DFT results

transition-state theory on HSE06-D3(BJ)//r2SCAN+rVV10 run on native oxide of molybdenum, modeled as amorphous MoO3 with 4.1 OH per nm², reaction O-H* + MoO2Cl2 → O-MoO2Cl* + HCl at a full inhibitor layer of pyridine (bound by pyridine → C5H4N* + H*; 2.0 per nm²), less one molecule per cell,, at a gas pressure of 10 Pa, in a 1.46 nm² simulation cell (remark: not checked against measurements; a lower path may exist; a structure isn't fully relaxed; from a constrained structure, not a true saddle; its electronic state is in doubt; one patch of a glass that a learned potential made; the constraint may raise the top; with estimated vibrations) finished: log10 of the site-normalised net rate (s⁻¹) at 250 °C, parallel reactions not considered = -3.5, log10 of the site-normalised net rate (s⁻¹) at 400 °C, parallel reactions not considered = -3.0, log10 of the site-normalised net rate (s⁻¹) at 550 °C, parallel reactions not considered = -2.6
transition-state theory on rev-vdW-DF2//r2SCAN+rVV10 run on pristine Cu(111), reaction [C2H3O2]* + CoCp(CO)2 → [C2H3O2]Co(C5H5)(CO)* + CO (CoCp(CO)2 = dicarbonyl(cyclopentadienyl)cobalt) at a full inhibitor layer of acetic acid (bound by AcOH → C2H3O2* + ½ H2; 6.7 per nm²), at a gas pressure of 10 Pa, in a 1.48 nm² simulation cell (remark: not checked against measurements; its electronic state is in doubt; with estimated vibrations) finished: log10 of the site-normalised net rate (s⁻¹) at 150 °C, parallel reactions not considered = -18.0, log10 of the site-normalised net rate (s⁻¹) at 250 °C, parallel reactions not considered = -14.7, log10 of the site-normalised net rate (s⁻¹) at 350 °C, parallel reactions not considered = -12.4
transition-state theory on rev-vdW-DF2//r2SCAN+rVV10 run on pristine Ru(0001), reaction Hf(NMe2)4 → Hf(NMe2)3* + NMe2* (Hf(NMe2)4 = tetrakis(dimethylamido)hafnium) at a full inhibitor layer of phenol (bound by phenol → C6H5O* + ½ H2; 2.5 per nm²), at a gas pressure of 10 Pa, in a 1.57 nm² simulation cell (remark: not checked against measurements; from a constrained structure, not a true saddle; the inhibitors move aside, over an unknown barrier; with estimated vibrations) finished: decadic logarithm of the rate coefficient in s⁻¹ for reaction out of the adsorbed state at 250 °C = -8.5
transition-state theory on r2SCAN+rVV10 run on wurtzite CoO(0001) with 5.7 bridging OH per nm² (a model of cobalt's native oxide), reaction Ru(tmm)(CO)3 → C7H5O3Ru* + H* (by C-H scission, and then H2O leaves to the gas; Ru(tmm)(CO)3 = tricarbonyl(trimethylenemethane)ruthenium) at a full inhibitor layer of (dimethylamino)trimethylsilane (bound by SiMe3(NMe2) + H* → SiC3H9* + C2H7N; 2.8 per nm²), 1.40 nm² cell, gas at 10 Pa (remark: not checked against measurements; an unconfirmed saddle; with estimated vibrations) finished: log10 of the site-normalised net rate (s⁻¹) at 150 °C, parallel reactions not considered = -37.9, log10 of the site-normalised net rate (s⁻¹) at 250 °C, parallel reactions not considered = -30.1, log10 of the site-normalised net rate (s⁻¹) at 350 °C, parallel reactions not considered = -24.8
transition-state theory on r2SCAN+rVV10 run on distorted cubic TaN(100), bare, reaction Ru(EtCp)2 → Ru(EtCp)* + EtCp* (Ru(EtCp)2 = bis(ethylcyclopentadienyl)ruthenium), at a gas pressure of 10 Pa, in a 1.54 nm² simulation cell (remark: this method missed its lab check on sticking probabilities; a higher saddle may lie on the way; a structure isn't fully relaxed; the ideal slab's distortion is peculiar to this cell; the saddle may be that of another motion) finished: activation energy for reaction out of the adsorbed state from the Arrhenius equation at 250 °C = 0.86 eV, log10 of the frequency factor for reaction of the adsorbed molecule in s⁻¹ at 250 °C = 12.4, decadic logarithm of the rate coefficient in s⁻¹ for reaction out of the adsorbed state at 250 °C = 4.1, log10(k_−1/s⁻¹) for the reverse step at 250 °C = -10.0, log10 of the reactive sticking coefficient at 250 °C = -2.8
r2SCAN+rVV10 run on amorphous Ta2O5 with an OH density of 4.7 per nm², holding the product of O-H* + MoO2Br2 → O-MoO2Br* + HBr, reaction MoO2Br* + H2 → MoHO2* + HBr, in-plane cell area 1.27 nm² (remark: one patch of a glass that a learned potential made; the precursor's own reaction is doubtful; the slab has a lower form) finished: r(Mo–H) for the bond formed, product structure = 1.72 Å
rev-vdW-DF2//r2SCAN+rVV10 run on bare TiN(100) surface, Mo(CO)6 adsorbed on a full inhibitor layer of ethanethiol (bound by EtSH → C2H5S* + ½ H2; 5.0 per nm²), in-plane cell area 1.78 nm² (remark: not checked against measurements; its electronic state is in doubt) finished: molecular adsorption energy (negative if bound) = -0.31 eV
optB88-vdW//r2SCAN+rVV10 run on hydroxylated (-111) surface of monoclinic ZrO2, with 4.5 bridging OH groups per nm², reaction Ru(acac)3 → Ru(acac)2* + acac* (Ru(acac)3 = tris(acetylacetonato)ruthenium), in-plane cell area 1.33 nm² (remark: not checked against measurements) finished: reaction energy from the separated reactants to the adsorbed products = -1.99 eV
rev-vdW-DF2//r2SCAN+rVV10 run on Cp2MoH2-exposed amorphous SiO2 (4.1 OH·nm⁻²) carrying O-MoH(C5H5)2* from reaction with O-H*, with H2 released, reaction MoH(C5H5)2* + H2 → MoH2(C5H5)2* + H* (with that H on an atom that held the fragment, and then MoC10H12 leaves to the gas), in-plane cell area 1.45 nm² (remark: not checked against measurements; an approximate top, which may be no true saddle; one patch of a glass that a learned potential made; the precursor's own reaction is doubtful; the slab has a lower form) finished: transition-state energy relative to the adsorbed state = 1.21 eV, apparent activation energy relative to the separated reactants = 1.07 eV
transition-state theory on ωB97M-V//r2SCAN+rVV10 run on a-HfO2 with an OH site density of 6.7 sites/nm², reaction O-[C4H12NSi]* + Hf(OiPr)4 → O-Hf(OiPr)3* + [C4H12NSi]OiPr (Hf(OiPr)4 = tetraisopropoxohafnium) at a full inhibitor layer of bis(dimethylamino)dimethylsilane (bound by SiMe2(NMe2)2 + H* → SiC4H12N* + C2H7N; 1.7 per nm²), at a gas pressure of 10 Pa, in a 1.19 nm² simulation cell (remark: not checked against measurements; crowded by its periodic images; one patch of a glass that a learned potential made; with estimated vibrations) finished: log10 of the site-normalised net rate (s⁻¹) at 150 °C, parallel reactions not considered = -13.3, log10 of the site-normalised net rate (s⁻¹) at 250 °C, parallel reactions not considered = -11.7, log10 of the site-normalised net rate (s⁻¹) at 350 °C, parallel reactions not considered = -10.5
transition-state theory on rev-vdW-DF2//r2SCAN+rVV10 run on bare W(110), reaction Ta(NMe2)5 → Ta(NMe2)4* + NMe2* (Ta(NMe2)5 = pentakis(dimethylamido)tantalum) at a full inhibitor layer of aniline (bound by aniline → C6H6N* + ½ H2; 2.7 per nm²), 1.48 nm² cell, gas at 10 Pa (remark: not checked against measurements; a product has no bond to the surface, and might desorb; with estimated vibrations) finished: log10 of the site-normalised net rate (s⁻¹) at 150 °C, parallel reactions not considered = -28.3, log10 of the site-normalised net rate (s⁻¹) at 250 °C, parallel reactions not considered = -24.1, log10 of the site-normalised net rate (s⁻¹) at 350 °C, parallel reactions not considered = -21.8
transition-state theory on optB88-vdW//r2SCAN+rVV10 run on pristine Mo(110), reaction MoCl5 → MoCl4* + Cl* at a full inhibitor layer of octylphosphonic acid (bound by OctPO3H2 → PC8H18O3* + ½ H2; 5.9 per nm²), less one molecule per cell,, at a gas pressure of 10 Pa, in a 1.54 nm² simulation cell (remark: not checked against measurements; a product has no bond to the surface, and might desorb; each molecule is taken to wait as the bound ion; from a constrained structure, not a true saddle; the adsorbed precursor is ionized, so this holds only at about one per cell; the reference layer relaxed to a lower form; the top may be a constrained point on the way into the layer; with estimated vibrations) finished: log10 of the site-normalised net rate (s⁻¹) at 250 °C, parallel reactions not considered = -12.2, log10 of the site-normalised net rate (s⁻¹) at 400 °C, parallel reactions not considered = -8.2, log10 of the site-normalised net rate (s⁻¹) at 550 °C, parallel reactions not considered = -6.8
r2SCAN+rVV10 run on clean β-Mo2N-type tetragonal W2N(001), reaction Ru(EtCp)2 → C14H17Ru* + H* (by C-H scission, on the surface's metal atoms; Ru(EtCp)2 = bis(ethylcyclopentadienyl)ruthenium) at a full inhibitor layer of (dimethylamino)trimethylsilane (bound by SiMe3(NMe2) → SiC5H14N* + ½ H2; 2.0 per nm²), less one molecule per cell,, in-plane cell area 1.46 nm² (remark: not checked against measurements; its electronic state is in doubt; the slab has a lower form) finished: reaction energy from the separated reactants to the adsorbed products = -1.94 eV
transition-state theory on rev-vdW-DF2//r2SCAN+rVV10 run on a-Al2O3 with an OH site density of 7.2 sites/nm², reaction O-H* + MoO2(acac)2 → O-MoO2(acac)* + Hacac (MoO2(acac)2 = bis(acetylacetonato)dioxomolybdenum) at a full inhibitor layer of (dimethylamino)trimethylsilane (bound by SiMe3(NMe2) + H* → SiC3H9* + C2H7N; 2.7 per nm²), at a gas pressure of 10 Pa, in a 1.11 nm² simulation cell (remark: not checked against measurements; from a constrained structure, not a true saddle; one patch of a glass that a learned potential made; the slab has a lower form; the true top may be higher; with estimated vibrations) finished: activation energy for reaction out of the adsorbed state from the Arrhenius equation at 250 °C = 1.35 eV, decadic logarithm of the rate coefficient in s⁻¹ for reaction out of the adsorbed state at 250 °C = -2.9, log10(k_−1/s⁻¹) for the reverse step at 250 °C = 1.2, log10 of the reactive sticking coefficient at 250 °C = -15.2
transition-state theory on rev-vdW-DF2//r2SCAN+rVV10 run on Ge(100)-2×1:H, with a single H on every dimer atom, HfCl4 adsorbed, in-plane cell area 1.28 nm² (remark: not checked against measurements) finished: kB T² d ln k_des/dT for molecular desorption at 250 °C = 0.36 eV, decadic logarithm of the molecular desorption rate constant in s⁻¹ at 150 °C = 12.0, decadic logarithm of the molecular desorption rate constant in s⁻¹ at 250 °C = 12.8
optB88-vdW//r2SCAN+rVV10 run on a-Si3N4 slab terminated by NH2 (4.3 nm⁻²) and NH (4.3 nm⁻²), tricarbonyl(1,3-cyclohexadiene)ruthenium adsorbed on a full inhibitor layer of acetic acid (bound by AcOH + NH2* → C2H3O2* + NH3; 4.3 per nm²), in-plane cell area 1.16 nm² (remark: not checked against measurements; one patch of a glass that a learned potential made; the slab has a lower form) finished: molecular adsorption energy (negative if bound) = -0.95 eV